First-principles data

When Zr5NbC5 (C2/m, #12) (ε_[001] = +1.5%, uniaxial) is calculated with hybrid DFT (HSE06), the near-Fermi-level density of states (DOS, window half-width ≈ 0.4 eV) is 0.258 states/eV per atom, the strain energy per atom is 3.582 meV per atom and the uniaxial stress σ (positive in tension) is 5.566 GPa.
We ran DFT (PBEsol) on RhCo2Ni8 (C2/m, #12) (ε_biax = -1.6% in the (010) plane) and found that its near-Fermi-level density of states (DOS, window half-width ≈ 0.4 eV) is 1.338 states/eV per atom, its spin polarization ratio near the Fermi energy is -52.19 %, its largest local magnetic moment (spin contribution) is 1.716 Bohr magnetons, its strain energy per atom is 5.569 meV per atom and its avg. in-plane stress (+ = tension) is -5.178 GPa.
We ran DFT (r2SCAN) on In5BP2As4 (P4mm) (remark: doubtful) and found that its near-Fermi-level density of states (DOS, window half-width ≈ 0.4 eV) is 0.372 states/eV per atom.
When Y6Cu6InGe2 (C2/m, #12) (under 5 GPa) is calculated with DFT (PBEsol), the near-Fermi-level density of states (DOS, window half-width ≈ 0.4 eV) is 0.633 states/eV per atom.
When MgRh4Al3 (Cmmm, #65) is calculated with DFT (r2SCAN), the near-Fermi-level density of states (DOS, window half-width ≈ 0.4 eV) is 0.184 states/eV per atom and the energy difference ΔE with respect to the P4/mmm ordered configuration is 0.378 meV per atom.
We ran DFT (r2SCAN) on WVS2Te2 (P-6m2, #187) (in the ferromagnetic phase) and found that its near-Fermi-level density of states (DOS, window half-width ≈ 0.4 eV) is 0.479 states/eV per atom, its spin polarization ratio near the Fermi energy is 12.57 % and its largest local magnetic moment (spin contribution) is 1.197 Bohr magnetons.
We ran DFT (LDA) on Sn2In2Te5 (P3m1, #156) (ordering with P3m1 symmetry, 36% of pairs unlike) and found that its near-Fermi-level density of states (DOS, window half-width ≈ 0.4 eV) is 0.347 states/eV per atom.
When C26H12Br4FeO2S12 (C2/c) (-1% biaxial strain in the (001) plane) is calculated with r²SCAN+D3(BJ), the near-Fermi-level density of states (DOS, window half-width ≈ 0.4 eV) is 0.097 states/eV per atom, the spin polarization ratio near the Fermi energy is -29.60 % and the largest local magnetic moment (spin contribution) is 3.841 Bohr magnetons.
When FeAu2In (Pmmm, #47) (ε_[100] = -1.5%, uniaxial) is calculated with hybrid DFT (HSE06) (remark: doubtful), the near-Fermi-level density of states (DOS, window half-width ≈ 0.4 eV) is 0.276 states/eV per atom, the largest local magnetic moment (spin contribution) is 3.331 Bohr magnetons, the strain energy per atom is 0.882 meV per atom and the uniaxial stress σ (positive in tension) is -1.103 GPa.
We ran DFT (r2SCAN) on Hf4NbWN6 (Amm2, #38) and found that its near-Fermi-level density of states (DOS, window half-width ≈ 0.4 eV) is 0.304 states/eV per atom, its Voigt–Reuss–Hill shear modulus is 172.7 GPa, its Young's modulus E in the Hill approximation is 433.8 GPa, its polycrystalline Poisson's ratio ν (Hill average) is 0.256, its polycrystalline longitudinal sound velocity is 6.284 km s⁻¹ and its transverse wave speed c_T in a polycrystalline solid is 3.600 km s⁻¹.
When TaSn4S6Se4 (P3m1) is calculated with optB88-vdW, the near-Fermi-level density of states (DOS, window half-width ≈ 0.4 eV) is 0.217 states/eV per atom.
We ran hybrid DFT (HSE06) on Re3HfS4Te4 (R3m, #160) and found that its near-Fermi-level density of states (DOS, window half-width ≈ 0.4 eV) is 0.295 states/eV per atom.
When Y3VCo8 (R3m, #160) is calculated with mBEEF, the near-Fermi-level density of states (DOS, window half-width ≈ 0.4 eV) is 0.829 states/eV per atom, the spin polarization ratio near the Fermi energy is -24.05 % and the largest local magnetic moment (spin contribution) is 2.013 Bohr magnetons.
When GeZr6C6Sn (R3m) is calculated with DFT (r2SCAN), the near-Fermi-level density of states (DOS, window half-width ≈ 0.4 eV) is 0.224 states/eV per atom.
We ran DFT (PBEsol) on Ag3Rh3Ir6Al4 (Cm, #8) and found that its near-Fermi-level density of states (DOS, window half-width ≈ 0.4 eV) is 0.860 states/eV per atom.
When CrMoP2 (P-6m2) (P-6m2 order with 6% unlike pairs) is calculated with HSEsol, the near-Fermi-level density of states (DOS, window half-width ≈ 0.4 eV) is 0.322 states/eV per atom.
When SrCaMn8As4 (P2/m, #10) is calculated with HSE12 (remark: doubtful: the result may owe much to the strain of another method's geometry), the near-Fermi-level density of states (DOS, window half-width ≈ 0.4 eV) is 0.246 states/eV per atom, the spin polarization ratio near the Fermi energy is -47.26 % and the largest local magnetic moment (spin contribution) is 4.161 Bohr magnetons.
We ran DFT (PBEsol) on VCo3 (P63/mmc, #194) and found that its near-Fermi-level density of states (DOS, window half-width ≈ 0.4 eV) is 1.014 states/eV per atom.
We ran DFT (PBEsol) on Ag2C3S3 (P-1) and found that its near-Fermi-level density of states (DOS, window half-width ≈ 0.4 eV) is 0.194 states/eV per atom.
We ran DFT (r2SCAN) on In2AsP (P4/mmm, #123) and found that its near-Fermi-level density of states (DOS, window half-width ≈ 0.4 eV) is 0.437 states/eV per atom and its energy difference ΔE with respect to the P4/nmm ordered configuration is 5.399 meV per atom.
We ran DFT (LDA) on CaCu2O3 (Pmmn, #59) (ε_[100] = -3%, uniaxial) and found that its near-Fermi-level density of states (DOS, window half-width ≈ 0.4 eV) is 0.293 states/eV per atom.
We ran r²SCAN+D3(BJ) on C2CuN2Se2 (P21/c, #14) (same cell size and shape as C2HgN2Se2) and found that its near-Fermi-level density of states (DOS, window half-width ≈ 0.4 eV) is 0.307 states/eV per atom, its spin polarization ratio near the Fermi energy is -46.02 % and its largest local magnetic moment (spin contribution) is 0.334 Bohr magnetons.
When AgAlSe2 (Amm2, #38) is calculated with DFT (r2SCAN), the near-Fermi-level density of states (DOS, window half-width ≈ 0.4 eV) is 0.132 states/eV per atom and the energy difference ΔE with respect to the I-42d ordered configuration is 154.7 meV per atom.
We ran DFT (LDA) on TiNb2MoS8 (Imm2, #44) (under 0.5 GPa) and found that its near-Fermi-level density of states (DOS, window half-width ≈ 0.4 eV) is 0.659 states/eV per atom.
We ran LAK on LiNbCoAl (P42/mmc, #131) and found that its near-Fermi-level density of states (DOS, window half-width ≈ 0.4 eV) is 0.333 states/eV per atom, its spin polarization ratio near the Fermi energy is -21.32 % and its largest local magnetic moment (spin contribution) is 1.398 Bohr magnetons.
When TaW3S8 (P-6m2, #187) (same cell size and shape as TaW3Se8) is calculated with N12 (remark: doubtful), the near-Fermi-level density of states (DOS, window half-width ≈ 0.4 eV) is 0.198 states/eV per atom.
When CoPt2Ni8 (C2/m, #12) (ε_biax = +0.5% in the (010) plane) is calculated with DFT (r2SCAN), the near-Fermi-level density of states (DOS, window half-width ≈ 0.4 eV) is 1.071 states/eV per atom, the spin polarization ratio near the Fermi energy is -70.49 % and the largest local magnetic moment (spin contribution) is 2.044 Bohr magnetons.
When ZrNbPd12Sb2 (I4/mmm, #139) (+1.6% strain along the [100] axis, no transverse cell relaxation) is calculated with DFT (PBEsol), the near-Fermi-level density of states (DOS, window half-width ≈ 0.4 eV) is 0.499 states/eV per atom, the strain energy per atom is 2.979 meV per atom and the uniaxial stress σ (positive in tension) is 3.772 GPa.
We ran MN15-L on Mn3Pt12Cu (P4/mmm, #123) and found that its near-Fermi-level density of states (DOS, window half-width ≈ 0.4 eV) is 0.725 states/eV per atom, its spin polarization ratio near the Fermi energy is -0.27 % and its largest local magnetic moment (spin contribution) is 4.317 Bohr magnetons.
When VPt2Al4 (R-3m, #166) (ε_[1-100] = +2%, uniaxial) is calculated with DFT (PBEsol) (remark: not the ground state), the near-Fermi-level density of states (DOS, window half-width ≈ 0.4 eV) is 0.502 states/eV per atom, the strain energy per atom is 4.126 meV per atom and the uniaxial stress σ (positive in tension) is 4.260 GPa.
When NbIr (Pnma, #62) is calculated with DFT (PBEsol), the near-Fermi-level density of states (DOS, window half-width ≈ 0.4 eV) is 0.747 states/eV per atom, the Voigt–Reuss–Hill shear modulus is 52.77 GPa, the Young's modulus E in the Hill approximation is 148.6 GPa, the polycrystalline Poisson's ratio ν (Hill average) is 0.408, the polycrystalline longitudinal sound velocity is 4.756 km s⁻¹ and the transverse wave speed c_T in a polycrystalline solid is 1.876 km s⁻¹. When NbIr (L1_0, P4/mmm) is measured, the Young's modulus is 268 GPa.
When CaPdGa (P21/c, #14) is calculated with DFT (PBEsol), the near-Fermi-level density of states (DOS, window half-width ≈ 0.4 eV) is 0.413 states/eV per atom.